Crystal, Space group, Case, Method, Calculated min. direct gap [eV], measured
InGaBAs3(11-20), P3m1, 7.9 Å film, PBE, 0.979, -
aluminium nitride (AlN), -, "(10-10) facet, 13.5 Å film", HSE06+D3(BJ), 4.028, "bulk AlN (wurtzite, P63mc): band gap 6.23 eV"